DFT results

We ran RPBE on rescaled PBEsol geometries on the step along [3-31] on the (110) surface of WSi2 (tungsten silicide) (C11b structure, unreconstructed, one layer high, from the vicinal (4 3 -3) surface with terraces 7.9 Å wide) (remark: such dipoles came out smaller than the few measured ones) and found that its electric dipole moment of one repeat length of step (positive for work function change ΔΦ < 0) is 0.022 D.
When the B step (close-packed, with a triangular microfacet) on the (111) surface of NiSi2 (nickel silicide) (fluorite structure, unreconstructed, terrace ending in a whole Si-Ni-Si layer, one layer high, from the vicinal (221) surface with terraces 11.0 Å wide, lowest-energy edge termination in PBEsol at midway chemical potentials, whose least coordinated atom is Ni with 6 neighbours, stoichiometric) is calculated with DFT (PBEsol) (remark: such dipoles came out smaller than the few measured ones), the electric dipole moment of one repeat length of step (positive for work function change ΔΦ < 0) is -0.152 D.
We ran RPBE on rescaled PBEsol geometries on the step along [1-12] on the (110) surface of cubic Cu in No. 225 (unreconstructed, one layer high, from the vicinal (5 3 -1) surface with terraces 4.1 Å wide) (remark: rough, as it depends on the slab's thickness; such dipoles came out smaller than the few measured ones) and found that its electric dipole moment of one repeat length of step (positive for work function change ΔΦ < 0) is 0.011 D.
When the B step (close-packed, with a triangular microfacet) on the (111) surface of Al3Sc (L12 structure, unreconstructed, one layer high, from the vicinal (332) surface with terraces 13.3 Å wide, lowest-energy edge termination in PBEsol at midway chemical potentials, whose least coordinated atom is Al with 7 neighbours, with 0.33 fewer Sc atoms per period than the crystal and its terraces would have) is calculated with RPBE on rescaled PBEsol geometries (remark: such dipoles came out smaller than the few measured ones), the electric dipole moment of one repeat length of step (positive for work function change ΔΦ < 0) is 0.252 D.
When the step along [010] on the Al-ended (100) surface of cubic intermetallic RuAl in No. 221 (unreconstructed, one layer high, from the vicinal (501) surface with terraces 14.9 Å wide, lowest-energy edge termination in PBEsol at midway chemical potentials, whose least coordinated atom is Al with 6 neighbours, with 0.5 more Al atoms per period than the crystal and its terraces would have) is calculated with RPBE on rescaled PBEsol geometries (remark: such dipoles came out smaller than the few measured ones), the electric dipole moment of one repeat length of step (positive for work function change ΔΦ < 0) is -0.487 D.
We ran DFT (PBEsol) on the step along [010] on the (100) surface of Ir in Fm-3m (unreconstructed, one layer high, from the vicinal (301) surface with terraces 5.8 Å wide) (remark: such dipoles came out smaller than the few measured ones) and found that its electric dipole moment of one repeat length of step (positive for work function change ΔΦ < 0) is 0.276 D.
We ran r²SCAN+rVV10 on rescaled PBEsol geometries on the step along [1-10] on the (110) surface of MoSi2 (molybdenum silicide) (C11b structure, unreconstructed, one layer high, from the vicinal (2 2 -1) surface with terraces 15.6 Å wide, second lowest-energy edge termination in PBEsol at midway chemical potentials, whose least coordinated atom is Si with 5 neighbours, stoichiometric) (remark: such dipoles came out smaller than the few measured ones) and found that its electric dipole moment of one repeat length of step (positive for work function change ΔΦ < 0) is -0.296 D.
We ran r²SCAN+rVV10 on rescaled PBEsol geometries on the step along [1-10] on the (110) surface of cubic Mo in No. 229 (unreconstructed, one layer high, from the vicinal (5 5 -2) surface with terraces 7.8 Å wide) (remark: such dipoles came out smaller than the few measured ones) and found that its electric dipole moment of one repeat length of step (positive for work function change ΔΦ < 0) is 0.442 D.